At the DFT (LDA) level, the (101̄0) surface plane of trigonal Sc₂C (P3̄m1) (8.5 Å thick layer) shows an E_vac − E_F of 2.03 eV.

According to hybrid DFT (HSE06), the (101̄1) surface plane of rhombohedral Co₂Cu₂Al (R3̄m) (4.4 Å thick layer) (remark: doubtful) has an E_vac − E_F of 4.13 eV.

According to vdW-DF-cx, the (1 0 0) surface plane of tetragonal Y₂HfRh₂ (P4/mbm) (13.9 Å thick layer) has an E_vac − E_F of 2.63 eV.

At the vdW-DF3-opt2 level, a (010) slab of ScPdAu₄ (about 9 Å thick, orientation given in the ordered crystal's axes, with silver in place of the outermost gold) shows an E_vac − E_F of 4.65 eV.

At the vdW-DF3-opt2 level, the (0 0 1) surface plane of tetragonal Sc₂Ge (P4/nmm) (22.3 Å thick layer) shows an E_vac − E_F of 3.37 eV.

According to DFT-PBEsol, the (0 0 1) surface plane of monoclinic WP₄ (C2/c) (8.1 Å thick layer) has an E_vac − E_F of 4.96 eV.

At the TM level, the (112̄0) surface plane of trigonal Sr₂Ag₆In (P3̄m1) (12.3 Å thick layer) shows an E_vac − E_F of 3.74 eV.

At the DFT-PBEsol level, the (0 1 0) surface plane of monoclinic PdNiAu₂Sn₆ (P2₁/c) (9.6 Å thick layer) shows an E_vac − E_F of 4.22 eV.